Simulation summary

We ran r2SCAN+U on GdFeO3 [P63cm] and found that its shear modulus is 70 GPa and its Young's modulus is 183 GPa.
We ran r2SCAN meta-GGA on C2 Hf1 Sc1 [R-3m] and found that its shear modulus is 128 GPa and its Young's modulus is 315 GPa.
We ran HSEsol on O3 Sb1 Sr1 [R-3] and found that its calculated band gap is 2.20 eV.
When Al1 As1 Se1 Zn1 [P3m1] (temperature: 300, grain: 20) is calculated with Boltzmann equation in PET-MAD, on a structure that the potential relaxed and DFT didn't, the mean lattice thermal conductivity at 300 K by the Boltzmann equation in a learned potential is 17.84 W/(m K), the lattice thermal conductivity in its best direction at 300 K by the Boltzmann equation in a learned potential is 18.94 W/(m K), the lattice thermal conductivity in its worst direction at 300 K by the Boltzmann equation in a learned potential is 15.64 W/(m K), the ratio of the best direction's lattice thermal conductivity to the worst's at 300 K by the Boltzmann equation in a learned potential is 1.21, the mean lattice thermal conductivity with one isotope of each element at 300 K by the Boltzmann equation in a learned potential is 18.43 W/(m K) and the mean width of the phonons, as a share of their frequency, at 300 K by the Boltzmann equation in a learned potential is 0.81 %.
When Ba1 Lu2 O5 Zn1 [Pnma] is calculated with r2SCAN meta-GGA, the formation energy is -3.14 eV/atom.
When the (051) surface of Li10Au3Zn4GaAl2As10 [C2] is calculated with r2SCAN meta-GGA, the surface energy is 0.56 J/m2.
We ran r2SCAN+rVV10 on As2 Cd1 [Pna2_1] and found that its shear modulus is 22 GPa and its Young's modulus is 58 GPa.
We ran r2SCAN, at 300 K with vibrations on Li1 Ni3 [Pm-3m] and found that its volume at 300 K with vibrations by r2SCAN is 10.69 Å³ per atom.